- CoFe3AlZr (R3m, #160): PET-OMat-S (machine-learned potential) (remark: not the ground state) ΔHf -0.32 eV atom⁻¹
- ZrSiS4 (I41/amd, #141): DFT (PBEsol) volume 20.8 Å^3/atom
- Ga4NiCo2Ir (R-3m, #166): MACE-MPA-0 (machine-learned potential) minimum optical phonon frequency ω_min at the Γ point (imaginary modes negative) 74.51 cm^-1
- CoFeTiGe (F-43m, #216), on the lattice of CrFeCoGe: DFT (LDA) electronic density of states near the Fermi level (within about 0.2 eV) 0.775 states/eV per atom, average electron speed at the Fermi level 1.819 10⁵ m/s, DOS spin polarization near EF 37.66 %, maximum local spin moment 0.406 μB
- ZrTa5C4 (P3m1): PET-OMAD-S (machine-learned potential) volume 13.4 Å^3/atom
- CdRhSr2N (P4/mmm, #123), -2% uniaxial strain along [001]: DFT (r2SCAN) lattice parameter a 5.505 Å, c 3.749 Å, calculated density 5.912 g/cm^3, average nearest-neighbor distance 2.517 Å, shortest Rh–neighbor distance in the first coordination shell 1.875 Å, longest Rh–X distance (X = first-shell neighbor) 1.875 Å
- Rh3Ag2 (R-3m): DFT (r2SCAN) calculated density 11.58 g/cm^3, average nearest-neighbor distance 2.695 Å, lattice parameter a 2.752 Å, c 34.40 Å, avg. NN distance at the Ag site (12 neighbors) 2.822 Å
- Ga4HgAs4Se (R3m, #160), +2.4% uniaxial strain along [1-100]: DFT (PBEsol) strain-induced change in total energy 3.691 meV atom⁻¹, applied uniaxial stress (σ > 0 for tension) 2.156 GPa
- CsK2TlCl4 (P2/m): hybrid DFT (HSE06) computed band gap 4.92 eV
- FeNi2Ge (Fm-3m): DFT (r2SCAN) magnetic moment 0.88 μB/atom
- carbon diselenide (P42/mnm, #136), at 2 GPa: DD-r2SCANH computed minimum vertical band gap 2.882 eV
- Cu2Co (P21/m, #11): BEEF-vdW (remark: not the ground state; doubtful: it includes the strain energy of another functional's geometry) ΔHf 0.26 eV atom⁻¹
- Ta2Lu3N5O2 (I4/mmm, #139): DFT (r2SCAN) ΔHf -1.96 eV atom⁻¹
- SnTi4SiC2 (P-6m2, #187): PET-OMat-S (machine-learned potential) C44 113.9 GPa, Poisson's ratio (Hill) 0.220, longitudinal sound velocity vl (polycrystalline) 7.253 km/s, shear sound speed (polycrystalline) 4.345 km/s, Debye temperature derived from elastic moduli 593.7 K
- C6H4BrNO (P21/c), at 6 GPa: DFT (LDA) electron effective mass 2.88 m₀
- Bi2MnPb3O9 (P-3m1, #164): TM computed band gap 0.00 eV
- MnMg6As2 (P-62m, #189), -0.75% uniaxial strain along [0001]: PBEsol+SOC electronic density of states near the Fermi level (within about 0.2 eV) 0.617 states/eV per atom, maximum local spin moment 3.398 μB, maximum magnitude of the site-projected orbital moment 0.031 μB
- CuFeZr3 (Fmmm, #69): EAM (force field) volume 17.9 Å^3/atom
- Rb4HfO4 (I-42m): GW (G0W0 from r2SCAN) computed band gap 4.07 eV
- W3Se2Te4 (P3m1, #156), +0.8% uniaxial strain along [1-100]: DFT (LDA) orientationally averaged effective hole mass (harmonic average) 0.644 m₀
- Zn6AgHf (P4/mmm, #123): BEEF-vdW electronic density of states near the Fermi level (within about 0.2 eV) 0.341 states/eV per atom
- VCa2O4 (Pbam, #55), spins ferromagnetic: DFT (r2SCAN) magnetic moment 0.14 μB/atom
- Li3O2 (R-3m, #166): DFT (r2SCAN) volume 13.1 Å^3/atom
- SrPbH2O2ClBr (P3m1): GLLB-SC electron effective mass 0.61 m₀